Simulation summary

Calculations on the recoil ejection of F from the surface of slab of Si(100)-(2×1) with the dimer atoms capped by one OH each along one side of the row and one H each along the other, and 0.8 OH per nm² subsequently exchanged for F (PKA: F with 1 F–Si bond to the surface, depth from topmost atom: 0.59 Å, direction: outward normal, cell: 1.18 nm², temperature: 0 K) with r2SCAN (remark: this method missed its lab check on differences between elements' cohesive energies) yield a frozen-atom removal energy (to take neutral F far away with every atom frozen) of 5.84 eV.